Formula & System & Method & Remark & ⁷¹Ga NMR quadrupolar coupling parameter C_Q [MHz] \\
\hline
amorphous ternary oxide containing indium and gallium in a mole ratio of 1 to 5 & Ga atom (bonded to 4 O at 1.84 to 1.89 Å) (the higher in coupling of 2 such), pristine, quenched model 1 & LAK on r2SCAN geometries & such values missed their lab check; a learned potential made the glass & 9.9 \\
amorphous In-Ga-Zn oxide (In:Ga:Zn = 1:3:6) & Ga atom (bonded to 5 O; to 4 O without the defect; 2.81 Å from the defect) at interstitial H (charge -1; as a hydroxyl; nearest metals Zn at 2.4 Å, Zn at 2.5 Å, Ga at 2.8 Å, Ga at 2.9 Å and Zn at 2.9 Å) & LAK on r2SCAN geometries & such values missed their lab check; a learned potential made the glass; it may ionize in a larger cell; metals trap two of the electrons, and in HSE06 such forms are almost never as stable as charge +1 & -11.0 \\